Simulation summary

We ran DFT (r2SCAN) on Hf3TaC4 (No. 65) and found that its Bader partial charge averaged over Hf sites is 2.05 e, its Bader partial charge averaged over Ta sites is 2.07 e and its Bader partial charge averaged over C sites is -2.06 e. When C10H18O6Zn (No. 14) is calculated with r²SCAN+rVV10, the Bader partial charge averaged over Zn sites is 1.46 e, the Bader partial charge averaged over H sites is 0.17 e, the Bader partial charge averaged over C sites is 0.29 e and the Bader partial charge averaged over O sites is -1.25 e.